DFT results

Q: What does a collision-limit estimate on ωB97M(2)//PBE0-D3(BJ) give for the gas-phase reaction Ga(mmp)3 → Ga(mmp)2 + mmp (mmp: 1-methoxy-2-methyl-2-propoxo) (remark: not checked against measurements)?
A: The log10(k∞,max/s⁻¹) at 200 °C is -23.8, the log10(k∞,max/s⁻¹) at 300 °C is -15.8 and the log10(k∞,max/s⁻¹) at 400 °C is -10.2.

Q: What does harmonic transition-state theory on optB88-vdW//rev-vdW-DF2 give for the reaction H2O* + O* → 2 OH* on Mo/Si-terminated tetragonal MoSi2(110) (remark: the same calculation in rev-vdW-DF2 missed its lab check on barriers)?
A: The log₁₀(k_−1/s⁻¹), reverse step, per site with θ = 1 for each reacting adsorbate, T = 300 °C is 11.7.

Task: estimate the transition-state theory on r²SCAN+rVV10 result for p-toluidine adsorbed on bare (110) face of molybdenum (1.12 nm² cell, gas at 10 Pa).
Answer: log10(equilibrium coverage) of the molecularly adsorbed species at 250 °C, as a fraction of sites and with reactions neglected 0.0

Q: What does transition-state theory on rev-vdW-DF2//r²SCAN+rVV10 (no better than guessing on published processes) give for the initial uptake of Mo(CO)6 with no inhibitor on pristine Mo(110) against hydroxylated m-ZrO2(-111) carrying 4.5 μ-OH per nm² (precursor at 10 Pa) (remark: this method missed its lab check on sticking probabilities; first steps on ideal surfaces, not a film's selectivity; the limits are for a further step that takes 1 s or no time; this approach missed its lab check on selectivity; uptake on Mo(110) may be too high)?
A: The lower bound on log10 of the ratio of uptake rates, Mo(110) to ZrO2, at 150 °C is 9.8, the lower bound on log10 of the ratio of uptake rates, Mo(110) to ZrO2, at 250 °C is 8.8, the lower bound on log10 of the ratio of uptake rates, Mo(110) to ZrO2, at 350 °C is 8.1, the log10(uptake rate on Mo(110) / uptake rate on ZrO2) at 150 °C, upper limit is 12.1, the log10(uptake rate on Mo(110) / uptake rate on ZrO2) at 250 °C, upper limit is 10.7 and the log10(uptake rate on Mo(110) / uptake rate on ZrO2) at 350 °C, upper limit is 9.6.